DFT results

When Si: silicon with 3 B, 1 N and 1 H added, and 3 Si removed, in charge state −2, structure 2f280d is calculated with PBEsol, the energy from the start is -0.37 eV.